Simulation summary

We ran PBEsol on Si at the (101̄2)[12̄10] symmetric tilt grain boundary in hcp Ru (solute coverage 1.46 atoms/nm²) (remark: the same calculation in r2SCAN missed its lab check) and found that its minimum segregation energy over all sites, relative to the most stable bulk Ru site (negative if bound) is -1.08 eV.